| formula | space group | system | theory | remark | result |
|---|---|---|---|---|---|
| cubic Y₂O₃ | Ia3̄, #206 | zirconium at the yttrium position (ZrY), in its lowest form at each charge | HSE06 | the supercell may bias an open shell's anisotropy; its two charges lie on unlike sites or axes; not checked against measurements | Fermi level above EV at which the stable charge state changes between +1 and 0, for a hydrostatic volume change of -1.5% 5.170 eV; Fermi level above EV at which the stable charge state changes between +1 and 0, for a hydrostatic volume change of +1.5% 5.104 eV; ε(+1/0) − E_VBM at -2% (001) biaxial strain, lowest-energy orientation 5.160 eV; ε(+1/0) − E_VBM at +2% (001) biaxial strain, lowest-energy orientation 5.047 eV; thermodynamic transition level (+1/0) relative to the valence band maximum, uniaxial stress along [110] giving -1% strain, energetically preferred orientation 5.140 eV; thermodynamic transition level (+1/0) relative to the valence band maximum, uniaxial stress along [110] giving +1% strain, energetically preferred orientation 5.124 eV |
| alpha-Al₂O₃ | R3̄c, #167 | nitrogen-copper pair (N_O–Cuᵢ), in its lowest form at each charge | HSE06 | the supercell may bias an open shell's anisotropy; not checked against measurements | Fermi level above EV at which the stable charge state changes between +2 and +1, for a hydrostatic volume change of -1.5% 1.577 eV; Fermi level above EV at which the stable charge state changes between +2 and +1, for a hydrostatic volume change of +1.5% 1.632 eV; thermodynamic transition level ε(+2/+1) relative to the valence band maximum under -2% biaxial strain in the (001) plane 1.535 eV; thermodynamic transition level ε(+2/+1) relative to the valence band maximum under +2% biaxial strain in the (001) plane 1.460 eV; thermodynamic transition level (+2/+1) relative to the valence band maximum, uniaxial stress along [100] giving -1% strain, energetically preferred orientation 1.573 eV; thermodynamic transition level (+2/+1) relative to the valence band maximum, uniaxial stress along [100] giving +1% strain, energetically preferred orientation 1.560 eV |
| diamond cubic Si | - | interstitial titanium (Tiᵢ), in its lowest form at each charge | HSE06 | - | Fermi level above EV at which the stable charge state changes between +1 and 0, for a hydrostatic volume change of -1.5% 1.023 eV; Fermi level above EV at which the stable charge state changes between +1 and 0, for a hydrostatic volume change of +1.5% 1.083 eV; ε(+1/0) − E_VBM at -2% (001) biaxial strain, lowest-energy orientation 0.846 eV; thermodynamic transition level (+1/0) relative to the valence band maximum, uniaxial stress along [110] giving -1% strain, energetically preferred orientation 0.956 eV; thermodynamic transition level (+1/0) relative to the valence band maximum, uniaxial stress along [110] giving +1% strain, energetically preferred orientation 1.008 eV |
| BN | F4̄3m, #216 | carbon-hydrogen pair (C_N–Hᵢ), in its lowest form at each charge | HSE06 | the pair may not be bound; not checked against measurements | Fermi level above EV at which the stable charge state changes between 0 and -2, for a hydrostatic volume change of -1.5% 5.519 eV; Fermi level above EV at which the stable charge state changes between 0 and -2, for a hydrostatic volume change of +1.5% 5.389 eV; ε(0/-2) − E_VBM at -2% (001) biaxial strain, lowest-energy orientation 5.481 eV; ε(0/-2) − E_VBM at +2% (001) biaxial strain, lowest-energy orientation 5.159 eV; thermodynamic transition level (0/-2) relative to the valence band maximum, uniaxial stress along [110] giving -1% strain, energetically preferred orientation 5.429 eV; thermodynamic transition level (0/-2) relative to the valence band maximum, uniaxial stress along [110] giving +1% strain, energetically preferred orientation 5.377 eV |
| C-type Sc₂O₃ | - | fluorine-hydrogen pair (F_O–Hᵢ), in its lowest form at each charge | HSE06 | the pair may not be bound; not checked against measurements | Fermi level above EV at which the stable charge state changes between +2 and 0, for a hydrostatic volume change of -1.5% 3.494 eV; Fermi level above EV at which the stable charge state changes between +2 and 0, for a hydrostatic volume change of +1.5% 3.498 eV; ε(+2/0) − E_VBM at -2% (001) biaxial strain, lowest-energy orientation 3.460 eV; ε(+2/0) − E_VBM at +2% (001) biaxial strain, lowest-energy orientation 3.427 eV; thermodynamic transition level (+2/0) relative to the valence band maximum, uniaxial stress along [110] giving -1% strain, energetically preferred orientation 3.482 eV; thermodynamic transition level (+2/0) relative to the valence band maximum, uniaxial stress along [110] giving +1% strain, energetically preferred orientation 3.482 eV |
| beta-Ga2O3 | C2/m | Ti on Ga's site next to interstitial O, in its lowest form at each charge | HSE06 | the pair may not be bound; the supercell may bias an open shell's anisotropy; not checked against measurements | Fermi level above EV at which the stable charge state changes between +2 and +1, for a hydrostatic volume change of -1.5% 0.698 eV; Fermi level above EV at which the stable charge state changes between +2 and +1, for a hydrostatic volume change of +1.5% 0.740 eV; thermodynamic transition level ε(+2/+1) relative to the valence band maximum under -2% biaxial strain in the (001) plane 0.682 eV; ε(+2/+1) − E_VBM under [100] uniaxial stress at -1% strain 0.722 eV; ε(+2/+1) − E_VBM under [100] uniaxial stress at +1% strain 0.711 eV |
| monoclinic HfO₂ | - | nitrogen-silicon pair (NO–SiHf), in its lowest form at each charge | HSE06 | the supercell may bias an open shell's anisotropy; its two charges lie on unlike sites or axes; a charge isn't stable at this strain; not checked against measurements | Fermi level above EV at which the stable charge state changes between +2 and -1, for a hydrostatic volume change of -1.5% 2.189 eV; thermodynamic transition level ε(+2/-1) relative to the valence band maximum under +2% biaxial strain in the (001) plane 2.221 eV; ε(+2/-1) − E_VBM under [100] uniaxial stress at +1% strain 2.157 eV |
| InGaZnO₄ | P2/m, #10 | hafnium-vacancy pair (HfIn–VGa), with its cations ordered, in its lowest form at each charge | HSE06 | the supercell may bias an open shell's anisotropy; not checked against measurements | Fermi level above EV at which the stable charge state changes between -1 and -2, for a hydrostatic volume change of -1.5% 1.422 eV; Fermi level above EV at which the stable charge state changes between -1 and -2, for a hydrostatic volume change of +1.5% 1.450 eV; thermodynamic transition level ε(-1/-2) relative to the valence band maximum under -2% biaxial strain in the (001) plane 1.616 eV; thermodynamic transition level ε(-1/-2) relative to the valence band maximum under +2% biaxial strain in the (001) plane 1.235 eV; ε(-1/-2) − E_VBM under [100] uniaxial stress at -1% strain 1.454 eV; ε(-1/-2) − E_VBM under [100] uniaxial stress at +1% strain 1.422 eV |
| wurtzite GaN | P6₃mc, #186 | interstitial oxygen (Oᵢ), in its lowest form at each charge | HSE06 | the same atoms are lower as another defect; not checked against measurements | Fermi level above EV at which the stable charge state changes between +1 and 0, for a hydrostatic volume change of -1.5% 1.120 eV; Fermi level above EV at which the stable charge state changes between +1 and 0, for a hydrostatic volume change of +1.5% 1.187 eV; thermodynamic transition level ε(+1/0) relative to the valence band maximum under -2% biaxial strain in the (001) plane 0.761 eV; thermodynamic transition level ε(+1/0) relative to the valence band maximum under +2% biaxial strain in the (001) plane 1.139 eV; thermodynamic transition level (+1/0) relative to the valence band maximum, uniaxial stress along [100] giving -1% strain, energetically preferred orientation 1.071 eV; thermodynamic transition level (+1/0) relative to the valence band maximum, uniaxial stress along [100] giving +1% strain, energetically preferred orientation 1.167 eV |
| diamond (C) | - | copper substitutional (CuC), in its lowest form at each charge | HSE06 | - | Fermi level above EV at which the stable charge state changes between -1 and -2, for a hydrostatic volume change of -1.5% 4.060 eV; Fermi level above EV at which the stable charge state changes between -1 and -2, for a hydrostatic volume change of +1.5% 4.015 eV; ε(-1/-2) − E_VBM at -2% (001) biaxial strain, lowest-energy orientation 4.054 eV; ε(-1/-2) − E_VBM at +2% (001) biaxial strain, lowest-energy orientation 3.640 eV; thermodynamic transition level (-1/-2) relative to the valence band maximum, uniaxial stress along [110] giving -1% strain, energetically preferred orientation 3.970 eV; thermodynamic transition level (-1/-2) relative to the valence band maximum, uniaxial stress along [110] giving +1% strain, energetically preferred orientation 4.012 eV |
| Si₂N₂O | Cmc2₁, #36 | copper at the silicon position (CuSi), in its lowest form at each charge | HSE06 | the supercell may bias an open shell's anisotropy; not checked against measurements | Fermi level above EV at which the stable charge state changes between -1 and -2, for a hydrostatic volume change of -1.5% 2.657 eV; Fermi level above EV at which the stable charge state changes between -1 and -2, for a hydrostatic volume change of +1.5% 2.511 eV; thermodynamic transition level ε(-1/-2) relative to the valence band maximum under -2% biaxial strain in the (001) plane 2.796 eV; thermodynamic transition level ε(-1/-2) relative to the valence band maximum under +2% biaxial strain in the (001) plane 2.447 eV; ε(-1/-2) − E_VBM under [100] uniaxial stress at -1% strain 2.605 eV; ε(-1/-2) − E_VBM under [100] uniaxial stress at +1% strain 2.560 eV |
| rock-salt MgO | - | magnesium divacancy (VMg–VMg), in its lowest form at each charge | HSE06 | the pair may not be bound; the supercell may bias an open shell's anisotropy; not checked against measurements | Fermi level above EV at which the stable charge state changes between -2 and -3, for a hydrostatic volume change of -1.5% 2.084 eV; Fermi level above EV at which the stable charge state changes between -2 and -3, for a hydrostatic volume change of +1.5% 1.969 eV; ε(-2/-3) − E_VBM at -2% (001) biaxial strain, lowest-energy orientation 2.045 eV; ε(-2/-3) − E_VBM at +2% (001) biaxial strain, lowest-energy orientation 1.889 eV; thermodynamic transition level (-2/-3) relative to the valence band maximum, uniaxial stress along [110] giving -1% strain, energetically preferred orientation 2.041 eV; thermodynamic transition level (-2/-3) relative to the valence band maximum, uniaxial stress along [110] giving +1% strain, energetically preferred orientation 1.976 eV |
| CuAu-I ordered InGaAs2 | P-4m2 | vacancy of Ga, an ordered alloy, in its lowest form at each charge | HSE06 | not checked against measurements | Fermi level above EV at which the stable charge state changes between -2 and -3, for a hydrostatic volume change of -1.5% 0.527 eV; thermodynamic transition level ε(-2/-3) relative to the valence band maximum under -2% biaxial strain in the (001) plane 0.440 eV; ε(-2/-3) − E_VBM for the lowest-energy orientation under uniaxial stress along tetragonal [100] at -1% strain 0.480 eV; ε(-2/-3) − E_VBM for the lowest-energy orientation under uniaxial stress along tetragonal [100] at +1% strain 0.529 eV |
| zinc-blende SiGe | - | phosphorus-vacancy pair (PGe–VSi), an ordered alloy, in its lowest form at each charge | HSE06 | not checked against measurements | Fermi level above EV at which the stable charge state changes between +1 and 0, for a hydrostatic volume change of -1.5% 0.100 eV; Fermi level above EV at which the stable charge state changes between +1 and 0, for a hydrostatic volume change of +1.5% 0.166 eV; thermodynamic transition level (+1/0) relative to the valence band maximum, uniaxial stress along [110] giving +1% strain, energetically preferred orientation 0.109 eV |
| rhombohedral LaAlO₃ | - | oxygen divacancy (VO–VO), in its lowest form at each charge | HSE06 | rough, as the host's stress is far from linear; the supercell may bias an open shell's anisotropy; not checked against measurements | Fermi level above EV at which the stable charge state changes between +1 and 0, for a hydrostatic volume change of -1.5% 3.925 eV; Fermi level above EV at which the stable charge state changes between +1 and 0, for a hydrostatic volume change of +1.5% 3.961 eV; thermodynamic transition level ε(+1/0) relative to the valence band maximum under +2% biaxial strain in the (001) plane 3.912 eV; thermodynamic transition level (+1/0) relative to the valence band maximum, uniaxial stress along [100] giving -1% strain, energetically preferred orientation 3.833 eV; thermodynamic transition level (+1/0) relative to the valence band maximum, uniaxial stress along [100] giving +1% strain, energetically preferred orientation 3.902 eV |
| 3C-GaP | - | vacant gallium site (VGa), in its lowest form at each charge | HSE06 | not checked against measurements | Fermi level above EV at which the stable charge state changes between -1 and -2, for a hydrostatic volume change of -1.5% 0.817 eV; Fermi level above EV at which the stable charge state changes between -1 and -2, for a hydrostatic volume change of +1.5% 0.854 eV; ε(-1/-2) − E_VBM at +2% (001) biaxial strain, lowest-energy orientation 0.770 eV; thermodynamic transition level (-1/-2) relative to the valence band maximum, uniaxial stress along [110] giving -1% strain, energetically preferred orientation 0.752 eV; thermodynamic transition level (-1/-2) relative to the valence band maximum, uniaxial stress along [110] giving +1% strain, energetically preferred orientation 0.828 eV |
| zinc-blende GaAs | F-43m | O on As's site next to a vacancy of Ga, in its lowest form at each charge | HSE06 | - | Fermi level above EV at which the stable charge state changes between 0 and -1, for a hydrostatic volume change of -1.5% 0.247 eV; Fermi level above EV at which the stable charge state changes between 0 and -1, for a hydrostatic volume change of +1.5% 0.267 eV; ε(0/-1) − E_VBM at -2% (001) biaxial strain, lowest-energy orientation 0.094 eV; ε(0/-1) − E_VBM at +2% (001) biaxial strain, lowest-energy orientation 0.110 eV; thermodynamic transition level (0/-1) relative to the valence band maximum, uniaxial stress along [110] giving -1% strain, energetically preferred orientation 0.187 eV; thermodynamic transition level (0/-1) relative to the valence band maximum, uniaxial stress along [110] giving +1% strain, energetically preferred orientation 0.238 eV |
| α-quartz SiO₂ | P3₂21, #154 | scandium at the silicon position (ScSi), in its lowest form at each charge | HSE06 | the supercell may bias an open shell's anisotropy; not checked against measurements | Fermi level above EV at which the stable charge state changes between 0 and -1, for a hydrostatic volume change of -1.5% 1.430 eV; Fermi level above EV at which the stable charge state changes between 0 and -1, for a hydrostatic volume change of +1.5% 1.422 eV; thermodynamic transition level ε(0/-1) relative to the valence band maximum under -2% biaxial strain in the (001) plane 1.432 eV; thermodynamic transition level ε(0/-1) relative to the valence band maximum under +2% biaxial strain in the (001) plane 1.412 eV; thermodynamic transition level (0/-1) relative to the valence band maximum, uniaxial stress along [100] giving -1% strain, energetically preferred orientation 1.430 eV; thermodynamic transition level (0/-1) relative to the valence band maximum, uniaxial stress along [100] giving +1% strain, energetically preferred orientation 1.414 eV |
| 4H-SiC | P63mc | N on C's site next to O on C's site, in its lowest form at each charge | HSE06 | the pair may not be bound; its two charges lie on unlike sites or axes; not checked against measurements | Fermi level above EV at which the stable charge state changes between +2 and +1, for a hydrostatic volume change of -1.5% 1.730 eV; Fermi level above EV at which the stable charge state changes between +2 and +1, for a hydrostatic volume change of +1.5% 1.652 eV; thermodynamic transition level ε(+2/+1) relative to the valence band maximum under -2% biaxial strain in the (001) plane 1.598 eV; thermodynamic transition level ε(+2/+1) relative to the valence band maximum under +2% biaxial strain in the (001) plane 1.571 eV; thermodynamic transition level (+2/+1) relative to the valence band maximum, uniaxial stress along [100] giving -1% strain, energetically preferred orientation 1.605 eV; thermodynamic transition level (+2/+1) relative to the valence band maximum, uniaxial stress along [100] giving +1% strain, energetically preferred orientation 1.559 eV |
| wurtzite AlN | - | titanium-hydrogen pair (Ti_Al–Hᵢ), in its lowest form at each charge | HSE06 | the pair may not be bound; not checked against measurements | Fermi level above EV at which the stable charge state changes between +2 and 0, for a hydrostatic volume change of -1.5% 2.262 eV; Fermi level above EV at which the stable charge state changes between +2 and 0, for a hydrostatic volume change of +1.5% 2.268 eV; thermodynamic transition level ε(+2/0) relative to the valence band maximum under -2% biaxial strain in the (001) plane 2.407 eV; thermodynamic transition level ε(+2/0) relative to the valence band maximum under +2% biaxial strain in the (001) plane 2.121 eV; thermodynamic transition level (+2/0) relative to the valence band maximum, uniaxial stress along [100] giving -1% strain, energetically preferred orientation 2.301 eV; thermodynamic transition level (+2/0) relative to the valence band maximum, uniaxial stress along [100] giving +1% strain, energetically preferred orientation 2.249 eV |
| β-Si₃N₄ | - | germanium at the nitrogen position (GeN), in its lowest form at each charge | HSE06 | its two charges lie on unlike sites or axes; not checked against measurements | Fermi level above EV at which the stable charge state changes between +1 and -1, for a hydrostatic volume change of -1.5% 3.044 eV; Fermi level above EV at which the stable charge state changes between +1 and -1, for a hydrostatic volume change of +1.5% 3.142 eV; thermodynamic transition level ε(+1/-1) relative to the valence band maximum under -2% biaxial strain in the (001) plane 2.650 eV; thermodynamic transition level ε(+1/-1) relative to the valence band maximum under +2% biaxial strain in the (001) plane 3.535 eV; thermodynamic transition level (+1/-1) relative to the valence band maximum, uniaxial stress along [100] giving -1% strain, energetically preferred orientation 2.937 eV; thermodynamic transition level (+1/-1) relative to the valence band maximum, uniaxial stress along [100] giving +1% strain, energetically preferred orientation 3.085 eV |
| hexagonal La₂O₃ | - | scandium at the lanthanum position (ScLa), in its lowest form at each charge | HSE06 | the supercell may bias an open shell's anisotropy; not checked against measurements | Fermi level above EV at which the stable charge state changes between +1 and 0, for a hydrostatic volume change of -1.5% 0.541 eV; Fermi level above EV at which the stable charge state changes between +1 and 0, for a hydrostatic volume change of +1.5% 0.599 eV; thermodynamic transition level ε(+1/0) relative to the valence band maximum under -2% biaxial strain in the (001) plane 0.443 eV; thermodynamic transition level ε(+1/0) relative to the valence band maximum under +2% biaxial strain in the (001) plane 0.588 eV; thermodynamic transition level (+1/0) relative to the valence band maximum, uniaxial stress along [100] giving -1% strain, energetically preferred orientation 0.531 eV; thermodynamic transition level (+1/0) relative to the valence band maximum, uniaxial stress along [100] giving +1% strain, energetically preferred orientation 0.569 eV |
| zircon (ZrSiO₄) | - | vacant oxygen site (VO), in its lowest form at each charge | HSE06 | the supercell may bias an open shell's anisotropy; not checked against measurements | Fermi level above EV at which the stable charge state changes between 0 and -1, for a hydrostatic volume change of -1.5% 5.986 eV; Fermi level above EV at which the stable charge state changes between 0 and -1, for a hydrostatic volume change of +1.5% 5.842 eV; thermodynamic transition level ε(0/-1) relative to the valence band maximum under -2% biaxial strain in the (001) plane 6.014 eV; thermodynamic transition level ε(0/-1) relative to the valence band maximum under +2% biaxial strain in the (001) plane 5.803 eV; thermodynamic transition level (0/-1) relative to the valence band maximum, uniaxial stress along [100] giving -1% strain, energetically preferred orientation 5.914 eV; thermodynamic transition level (0/-1) relative to the valence band maximum, uniaxial stress along [100] giving +1% strain, energetically preferred orientation 5.864 eV |
| bixbyite In₂O₃ | Ia3̄, #206 | oxygen-oxygen pair (Oᵢ–Oᵢ), in its lowest form at each charge | HSE06 | the pair may not be bound; the supercell may bias an open shell's anisotropy; not checked against measurements | Fermi level above EV at which the stable charge state changes between +2 and +1, for a hydrostatic volume change of -1.5% 0.695 eV; Fermi level above EV at which the stable charge state changes between +2 and +1, for a hydrostatic volume change of +1.5% 0.693 eV; ε(+2/+1) − E_VBM at -2% (001) biaxial strain, lowest-energy orientation 0.802 eV; ε(+2/+1) − E_VBM at +2% (001) biaxial strain, lowest-energy orientation 0.719 eV; thermodynamic transition level (+2/+1) relative to the valence band maximum, uniaxial stress along [110] giving -1% strain, energetically preferred orientation 0.695 eV; thermodynamic transition level (+2/+1) relative to the valence band maximum, uniaxial stress along [110] giving +1% strain, energetically preferred orientation 0.687 eV |
| HfZrO₄ | Pc, #7 | nitrogen-silicon pair (NO–SiHf), an ordered alloy, in its lowest form at each charge | HSE06 | the supercell may bias an open shell's anisotropy; its two charges lie on unlike sites or axes; a charge isn't stable at this strain; not checked against measurements | Fermi level above EV at which the stable charge state changes between +3 and +2, for a hydrostatic volume change of -1.5% 2.263 eV; ε(+3/+2) − E_VBM under [100] uniaxial stress at -1% strain 2.254 eV |
| tetragonal rutile SnO₂ | - | copper at the tin position (CuSn), in its lowest form at each charge | HSE06 | the spin is unsure; the supercell may bias an open shell's anisotropy; not checked against measurements | Fermi level above EV at which the stable charge state changes between 0 and -1, for a hydrostatic volume change of -1.5% 0.746 eV; Fermi level above EV at which the stable charge state changes between 0 and -1, for a hydrostatic volume change of +1.5% 0.761 eV; thermodynamic transition level ε(0/-1) relative to the valence band maximum under -2% biaxial strain in the (001) plane 0.784 eV; thermodynamic transition level ε(0/-1) relative to the valence band maximum under +2% biaxial strain in the (001) plane 0.731 eV; ε(0/-1) − E_VBM under [100] uniaxial stress at -1% strain 0.759 eV; ε(0/-1) − E_VBM under [100] uniaxial stress at +1% strain 0.753 eV |
| zircon-type HfSiO₄ | - | hafnium–oxygen divacancy (VHf–VO), in its lowest form at each charge | HSE06 | the supercell may bias an open shell's anisotropy; not checked against measurements | Fermi level above EV at which the stable charge state changes between -2 and -3, for a hydrostatic volume change of -1.5% 4.775 eV; Fermi level above EV at which the stable charge state changes between -2 and -3, for a hydrostatic volume change of +1.5% 4.815 eV; thermodynamic transition level ε(-2/-3) relative to the valence band maximum under -2% biaxial strain in the (001) plane 4.788 eV; thermodynamic transition level ε(-2/-3) relative to the valence band maximum under +2% biaxial strain in the (001) plane 4.792 eV; thermodynamic transition level (-2/-3) relative to the valence band maximum, uniaxial stress along [100] giving -1% strain, energetically preferred orientation 4.816 eV; thermodynamic transition level (-2/-3) relative to the valence band maximum, uniaxial stress along [100] giving +1% strain, energetically preferred orientation 4.819 eV |